DFT results

L12 AuAg3 (Pm-3m, no. 221) by PBEsol => avg. Fermi velocity vF 11.13 10⁵ m/s
NaSn3 (Pm-3m, no. 221) by PBE (remark: doubtful) => avg. Fermi velocity vF 7.112 10⁵ m/s
PbSnBi2 (P-6m2, no. 187) by PBE => avg. Fermi velocity vF 7.130 10⁵ m/s
NiW2 (Fm-3m, no. 225) by WC (remark: doubtful) => avg. Fermi velocity vF 3.649 10⁵ m/s